Simulation summary

compound	space group	system	functional	remark	result
TiSi	Pnma	Au migration by the vacancy mechanism, on Si's site, paired with a vacancy of Si, axes b < c < a	r²SCAN	not checked against measurements; activation energies built on it missed their lab check	energy barrier for migration parallel to [100] 3.13 eV; upper bound on the barrier to 3D long-range migration, Em 3.26 eV; highest saddle-point energy for solute jumps, relative to the most stable solute–vacancy pair 2.63 eV
NbSi2	P6222	Pd migration by the vacancy mechanism, on Si's site, paired with a vacancy of Si	PBEsol on r²SCAN geometries	not checked against measurements; activation energies built on it missed their lab check	energy barrier for migration parallel to [001] 0.92 eV; upper bound on the barrier to 3D long-range migration, Em 1.24 eV; highest saddle-point energy for solute jumps, relative to the most stable solute–vacancy pair 0.92 eV
hafnium boride HfB2	P6/mmm	interstitial Re diffusion	optB86b-vdW on r²SCAN geometries	not checked against measurements	barrier to migration parallel to the (001) plane 2.91 eV; 3D migration barrier 3.13 eV; relative energy of the true interstitial configuration, referenced to the most stable configuration with the atom on a host site 2.04 eV; activation energy for migration as a true interstitial, with no stop on a host atom's site 0.90 eV
Re	P63/mmc	Ca migration by the vacancy mechanism, on Re's site, paired with a vacancy of Re	r²SCAN	not checked against measurements	3D migration barrier 1.88 eV; highest saddle-point energy for solute jumps, relative to the most stable solute–vacancy pair 0.04 eV
diffusion of the interstitial O along the coincidence interface of Si-terminated NiSi2(111) with Ti-terminated TiN(111)	-	lattices matched 7:12 by surface cells, in-plane rotation 10.9°, TiN lattice strained to fit by -2.8% and -2.8%	GGA-PBEsol	the same calculation in r2SCAN missed its lab check; an idealized interface	barrier height for diffusive migration along [-101] 1.16 eV; barrier height for diffusive migration along [1-21] 1.16 eV; excess migration barrier over bulk for the easiest direction 0.41 eV; migration barrier in the easiest direction minus the bulk's, plus the segregation energy -1.48 eV
tungsten carbide W2C	P-31m	vacancy-mediated Ga diffusion, replacing tungsten, with a tungsten-site vacancy as its partner	RPBE on r²SCAN geometries	not checked against measurements; activation energies built on it missed their lab check	energy barrier for migration parallel to [001] 3.14 eV; upper bound on the barrier to 3D long-range migration, Em 3.51 eV; highest saddle-point energy for solute jumps, relative to the most stable solute–vacancy pair 2.72 eV
molybdenum silicide Mo3Si	Pm-3n	interstitial Cd diffusion	PBEsol on r²SCAN geometries	not checked against measurements; a lower path may be missing	3D migration barrier 1.98 eV; solution energy at the highest saddle point, relative to bulk Cd 10.15 eV
diffusion of the Ni vacancy along the coincidence interface of NiAl(110) with O-terminated α-quartz SiO2(0001)	-	lattices matched 15:8 by surface cells, in-plane rotation 30°, SiO2 lattice strained to fit by 2.9% and 0.8%	GGA-PBEsol	the same calculation in r2SCAN missed its lab check; an idealized interface	barrier height for diffusive migration along [001] 1.72 eV; barrier height for diffusive migration along [1-10] 2.11 eV; excess migration barrier over bulk for the easiest direction -0.92 eV; migration barrier in the easiest direction minus the bulk's, plus the segregation energy -1.93 eV
niobium carbide NbC	Fm-3m	vacancy-mediated Zn diffusion, replacing niobium, with a niobium-site vacancy as its partner	PBEsol on r²SCAN geometries	not checked against measurements; the ideal crystal is unstable in this method; activation energies built on it missed their lab check	3D migration barrier 4.42 eV; highest saddle-point energy for solute jumps, relative to the most stable solute–vacancy pair 0.74 eV
ZrSiO4	I41/amd	Ge migration by the interstitial mechanism, path: the lowest for long-range travel along one line, charge 0	GGA-PBEsol	not checked against measurements	migration barrier 0.26 eV
titanium nitride TiN	Fm-3m	interstitial Re diffusion	RPBE on r²SCAN geometries	not checked against measurements	3D migration barrier 1.22 eV; solution energy at the highest saddle point, relative to bulk Re 11.54 eV
Nb	Im-3m	interstitial Ag diffusion	RPBE on r²SCAN geometries	not checked against measurements; activation energies built on it missed their lab check	3D migration barrier 0.17 eV
diffusion of the Ta vacancy in bulk WC-type TaN	-	-	GGA-PBEsol	not checked against measurements	migration energy 1.88 eV
CoSi2	Fm-3m	Nb migration by the interstitial mechanism	optB86b-vdW on r²SCAN geometries	not checked against measurements	3D migration barrier 2.58 eV; solution energy at the highest saddle point, relative to bulk Nb 2.84 eV
diffusion of the interstitial C along the (101) twin boundary in MnP-type NiSi	-	-	GGA-PBEsol	not checked against measurements; some host atoms leave their sites in the lowest form	barrier height for diffusive migration along [010] 1.12 eV; barrier height for diffusive migration along [-101] 1.26 eV; excess migration barrier over bulk for the easiest direction 0.18 eV; migration barrier in the easiest direction minus the bulk's, plus the segregation energy -1.16 eV
VN	P-6m2	Mn migration by the interstitial mechanism	r²SCAN	not checked against measurements; a lower path may be missing	energy barrier for migration parallel to [001] 1.73 eV; upper bound on the barrier to 3D long-range migration, Em 1.96 eV; solution energy at the highest saddle point, relative to bulk Mn 9.89 eV
molybdenum carbide MoC	P-6m2	interstitial Ag diffusion	PBEsol on r²SCAN geometries	not checked against measurements	barrier to migration parallel to the (001) plane 1.90 eV; 3D migration barrier 3.57 eV; solution energy at the highest saddle point, relative to bulk Ag 13.09 eV; relative energy of the true interstitial configuration, referenced to the most stable configuration with the atom on a host site 1.39 eV; activation energy for migration as a true interstitial, with no stop on a host atom's site 3.61 eV
in-plane migration of the substitutional S plus Ru-site vacancy pair along the Σ3 (112)[1-10] symmetric tilt boundary of RuAl with the CsCl structure	-	-	RPBE	not checked against measurements; the defect's lowest form includes an antisite, and might come apart; a path might leave an antisite behind	barrier height for diffusive migration along [1-10] 2.20 eV; barrier height for diffusive migration along [11-1] 2.41 eV; excess migration barrier over bulk for the easiest direction 0.24 eV; migration barrier in the easiest direction minus the bulk's, plus the segregation energy -0.46 eV
Ta4N5	I4/m	Y migration by the interstitial mechanism	PBEsol on r²SCAN geometries	not checked against measurements; a lower path may be missing	energy barrier for migration parallel to [001] 5.46 eV; upper bound on the barrier to 3D long-range migration, Em 5.59 eV; solution energy at the highest saddle point, relative to bulk Y 5.17 eV
WC	P-6m2	Os migration by the vacancy mechanism, on C's site, paired with a vacancy of C	RPBE on r²SCAN geometries	not checked against measurements; an upper bound; activation energies built on it missed their lab check	barrier to migration parallel to the (001) plane 3.68 eV; upper bound on the barrier to 3D long-range migration, Em 4.75 eV; highest saddle-point energy for solute jumps, relative to the most stable solute–vacancy pair 3.39 eV
iridium silicide IrSi	Pnma	vacancy-mediated La diffusion, Si sublattice, paired with V_Si, lattice parameters b < a < c	r²SCAN	not checked against measurements; an upper bound; activation energies built on it missed their lab check	energy barrier for migration parallel to [010] 2.31 eV; in-plane (001) migration barrier, upper bound 3.15 eV; upper bound on the barrier to 3D long-range migration, Em 3.24 eV
NbAl3	I4/mmm	Pt migration by the vacancy mechanism, on Al's site, paired with a vacancy of Al	optB86b-vdW on r²SCAN geometries	not checked against measurements; activation energies built on it missed their lab check	3D migration barrier 2.05 eV; highest saddle-point energy for solute jumps, relative to the most stable solute–vacancy pair 2.05 eV
molybdenum silicide MoSi2	I4/mmm	vacancy-mediated Sc diffusion, replacing molybdenum, with a molybdenum-site vacancy as its partner	r²SCAN	not checked against measurements; an upper bound; activation energies built on it missed their lab check	barrier to migration parallel to the (001) plane 6.30 eV; upper bound on the barrier to 3D long-range migration, Em 8.71 eV; highest saddle-point energy for solute jumps, relative to the most stable solute–vacancy pair 3.10 eV
zirconium carbide ZrC	Fm-3m	interstitial In diffusion	optB86b-vdW on r²SCAN geometries	not checked against measurements	3D migration barrier 3.38 eV; solution energy at the highest saddle point, relative to bulk In 11.71 eV; relative energy of the true interstitial configuration, referenced to the most stable configuration with the atom on a host site 2.01 eV; activation energy for migration as a true interstitial, with no stop on a host atom's site 1.37 eV
the Si vacancy on Pd-terminated Fe2P-type Pd2Si(11-20)	-	ideal cut, lowest-energy termination	r²SCAN	this method missed its lab check on pure metals' adatoms; its lowest form is Pd vacancy plus Pd on Si's site; a lower path may exist; this ideal face wouldn't be stable in equilibrium; the crystal distorts easily, so it may depend on the cell	Em∥, migration barrier in the [001] direction 0.71 eV; activation energy for diffusion along [001] (formation + migration), stoichiometric crystal at 300 °C 1.59 eV; migration energy barrier Em along [001] with respect to the path's lowest metastable configuration 0.51 eV; E‡ for migration parallel to [001], relative to the unreconstructed defect configuration 0.45 eV; migration barrier across [001] 1.25 eV; activation energy for diffusion perpendicular to [001] (formation + migration), stoichiometric crystal at 300 °C 2.13 eV
ruthenium silicide RuSi	Pm-3m	vacancy-mediated vanadium diffusion, replacing silicon, with a silicon-site vacancy as its partner	r²SCAN	not checked against measurements; activation energies built on it missed their lab check	3D migration barrier 4.00 eV; highest saddle-point energy for solute jumps, relative to the most stable solute–vacancy pair 4.00 eV
nickel silicide NiSi2	Fm-3m	vacancy-mediated Hf diffusion, replacing nickel, with a nickel-site vacancy as its partner	RPBE on r²SCAN geometries	not checked against measurements; activation energies built on it missed their lab check	3D migration barrier 2.92 eV; highest saddle-point energy for solute jumps, relative to the most stable solute–vacancy pair 2.92 eV
ZrSi2	Cmcm	Cd migration by the interstitial mechanism, axes c < a < b	RPBE on r²SCAN geometries	not checked against measurements	energy barrier for migration parallel to [001] 1.02 eV; barrier to migration parallel to the (010) plane 1.06 eV; upper bound on the barrier to 3D long-range migration, Em 3.14 eV; solution energy at the highest saddle point, relative to bulk Cd 4.85 eV
diffusion of the pair of substitutional Mo and a vacancy on Ni sites along the Σ5 (310)[001] symmetric tilt grain boundary in CsCl-type NiAl	-	-	RPBE	not checked against measurements; a path might leave an antisite behind; may depend on the cell's width; a lower path may exist	barrier height for diffusive migration along [1-30] 3.68 eV; excess migration barrier over bulk for the easiest direction -0.23 eV; migration barrier in the easiest direction minus the bulk's, plus the segregation energy -1.14 eV
Ti2N	P42/mnm	Cr migration by the vacancy mechanism, on Ti's site, paired with a vacancy of Ti	optB86b-vdW on r²SCAN geometries	not checked against measurements; activation energies built on it missed their lab check	barrier to migration parallel to the (001) plane 2.61 eV; upper bound on the barrier to 3D long-range migration, Em 2.61 eV; highest saddle-point energy for solute jumps, relative to the most stable solute–vacancy pair 2.61 eV
the Si adatom on Si-terminated C40 VSi2(10-10)	-	top atoms shifted to the lowest form found in the cut's own cell	GGA-PBEsol	the same calculation in r2SCAN missed its lab check on pure metals' adatoms; its lowest form is Si vacancy plus 2 × Si adatom; a lower path may exist; this form of the face wouldn't be stable in equilibrium	migration barrier across [010] 1.24 eV; transition-state energy above the lowest-lying metastable state on the migration path across [010] 1.03 eV
Ta4N3	I4/mmm	Pd migration by the interstitial mechanism, vacancy-ordered rock-salt structure	optB86b-vdW on r²SCAN geometries	not checked against measurements	barrier to migration parallel to the (001) plane 4.19 eV; upper bound on the barrier to 3D long-range migration, Em 4.66 eV; solution energy at the highest saddle point, relative to bulk Pd 8.65 eV